Simulation summary

TeSe2 (C2), -2% uniaxial strain along [010]
functional: HSE06+D3
cell parameter a: 8.087 Å
b lattice parameter: 4.290 Å
lattice parameter c: 5.220 Å
density: 5.240 g/cm3
mean nearest-neighbour distance: 2.442 Å
minimum first-shell distance around Se: 2.379 Å

Ti2Zr2N3 (C2/m)
functional: r2SCAN
⟨d⟩ from the Zr site to its 4 NNs: 2.253 Å